DFT results

Task: estimate the r2SCAN result for diffusion of the interstitial H along the (101) twin boundary in MnP-type NiSi (remark: not checked against measurements; some host atoms leave their sites in the lowest form).
Answer: E$_{segr}$ vs the same defect in bulk NiSi (<0 = bound) -0.78 eV